First-principles data

crystal, space group, case, theory, remark, result
tungsten, "Im-3m, #229", "unsupported 4.94-nm-thick nanosheet with (110) faces, made, 22 atomic layers thick, [1-1-1] transport at 300 K, states projected onto atom-centered spheres", r2SCAN meta-GGA, -, layer-resolved ballistic conductance fraction (layer 7 from the top) 4.1 %; layer-resolved ballistic conductance fraction (layer 8 from the top) 4.2 %; layer-resolved ballistic conductance fraction (layer 9 from the top) 4.2 %; layer-resolved ballistic conductance fraction (layer 10 from the top) 4.2 %; layer-resolved ballistic conductance fraction (layer 11 from the top) 4.2 %
niobium arsenide, "I41md, #109", "unsupported 2.95-nm-thick nanosheet with (001) faces, made, thickness 20 atomic layers, Nb-terminated upper face and a different lower face, T = 300 K, current flow along the less resistive in-plane <100> axis, decomposed by projection onto atom-centered spheres", r2SCAN meta-GGA, "magnetic here, unlike the bulk, perhaps spuriously", "G_layer/G_total (ballistic, layer 1 from the top, Nb) 20.4 %; G_layer/G_total (ballistic, layer 2 from the top, As) 1.5 %; G_layer/G_total (ballistic, layer 3 from the top, Nb) 10.4 %; G_layer/G_total (ballistic, layer 4 from the top, As) 1.0 %; G_layer/G_total (ballistic, layer 5 from the top, Nb) 7.6 %; G_layer/G_total (ballistic, layer 6 from the top, As) 1.0 %"
PtAl, "P213, #198", "unsupported 3.1-nm-thick nanosheet with (110) faces, made, 54 atomic layers thick, Al termination on both sides, each cut 0.65 Å above the adjacent Al/Pt plane, at 300 K, current ∥ [001], atomic-sphere projection", r2SCAN meta-GGA, -, "G_layer/G_total (ballistic, layer 43 from the top, Al) 0.3 %; ballistic conductance projected onto layer 44 from the top (Al + Pt), normalized to the total 2.3 %; G_layer/G_total (ballistic, layer 45 from the top, Pt) 2.5 %; G_layer/G_total (ballistic, layer 46 from the top, Pt) 2.6 %; ballistic conductance projected onto layer 47 from the top (Al + Pt), normalized to the total 2.6 %; G_layer/G_total (ballistic, layer 48 from the top, Al) 0.4 %"
titanium, "P63/mmc, #194", "unsupported 3.01-nm-thick nanosheet with (0001) faces, made, 13 atomic layers thick, [11-20] transport at 300 K, states projected onto atom-centered spheres", r2SCAN meta-GGA, "magnetic here, unlike the bulk, perhaps spuriously; functionals differ widely on its moments", layer-resolved ballistic conductance fraction (layer 1 from the top) 7.3 %; layer-resolved ballistic conductance fraction (layer 2 from the top) 7.1 %; layer-resolved ballistic conductance fraction (layer 3 from the top) 7.8 %; layer-resolved ballistic conductance fraction (layer 4 from the top) 7.4 %; layer-resolved ballistic conductance fraction (layer 5 from the top) 8.2 %; layer-resolved ballistic conductance fraction (layer 6 from the top) 8.0 %
CuAl2, I4/mcm, "free-standing 0.75 nm thick (101) film, 12 atomic layers, both faces Al-terminated and cut 0.34 Å above the next Cu layer, with 4.3 Cl atoms/nm² adsorbed in an ordered layer on the top face, 300 K, current along [1-1-1], by projection on atomic spheres", r2SCAN meta-GGA, -, "G_layer/G_total (ballistic, layer 12 from the top, Al) 7.5 %"
rhenium, "P63/mmc, #194", "unsupported 2.23-nm-thick nanosheet with (0001) faces, made, 10 atomic layers thick, [11-20] transport at 300 K, states projected onto atom-centered spheres", r2SCAN meta-GGA, -, layer-resolved ballistic conductance fraction (layer 1 from the top) 11.9 %; layer-resolved ballistic conductance fraction (layer 2 from the top) 8.2 %; layer-resolved ballistic conductance fraction (layer 3 from the top) 10.0 %; layer-resolved ballistic conductance fraction (layer 4 from the top) 9.8 %; layer-resolved ballistic conductance fraction (layer 5 from the top) 10.1 %
ZrSi2, Cmcm, "free-standing 1.56 nm diameter [001] nanowire, 42 atoms per repeat, as Zr14Si28, 300 K, current along the wire, by projection on atomic spheres", r2SCAN meta-GGA, partly reconstructed from the ideal cut, G_undercoordinated/G_total (ballistic) 68.0 %
WSi2, I4/mmm, "free-standing 4.09 nm thick (110) film, 18 atomic layers, 300 K, current along [1-1-1], by projection on atomic spheres", r2SCAN meta-GGA, -, "ballistic conductance projected onto layer 13 from the top (W + Si), normalized to the total 3.0 %; ballistic conductance projected onto layer 14 from the top (W + Si), normalized to the total 3.1 %; ballistic conductance projected onto layer 15 from the top (W + Si), normalized to the total 3.8 %; ballistic conductance projected onto layer 16 from the top (W + Si), normalized to the total 4.5 %; ballistic conductance projected onto layer 17 from the top (W + Si), normalized to the total 5.6 %; ballistic conductance projected onto layer 18 from the top (W + Si), normalized to the total 19.8 %"
tantalum phosphide, "I41md, #109", "unsupported 1.14-nm-thick nanosheet with (001) faces, made, 8 atomic planes, asymmetric termination (top: Ta), plus 9 ordered H adatoms per nm² on top, 300 K, I ∥ in-plane <100> axis of higher conductance, from atomic-sphere weights", r2SCAN meta-GGA, -, "ballistic conductance fraction on the H adatoms 0.2 %; G_layer/G_total (ballistic, layer 1 from the top, Ta) 42.2 %; G_layer/G_total (ballistic, layer 2 from the top, P) 1.6 %; G_layer/G_total (ballistic, layer 3 from the top, Ta) 17.7 %; G_layer/G_total (ballistic, layer 4 from the top, P) 2.1 %; G_layer/G_total (ballistic, layer 5 from the top, Ta) 15.9 %"